We ran r2SCAN on Ba3Ga4Rh4 (I-43m) and found that its imaginary part of the interband dielectric function at 3 eV is 13 and its imaginary part of the interband dielectric function at 5 eV is 5.8.
We ran r2SCAN on Sr3Cu2P4 (C2/m) and found that its Drude plasma frequency is 1.82 eV, its root mean square (RMS) electron velocity on the Fermi surface is 4.81 ×10⁵ m/s, its electrical resistivity times electron MFP is 80.8 ×10⁻¹⁶ Ω m², its ħω_p,min is 0.76 eV, its plasma frequency along the direction where it is highest is 2.63 eV and its resistivity × MFP along the best axis is 47.1 ×10⁻¹⁶ Ω m².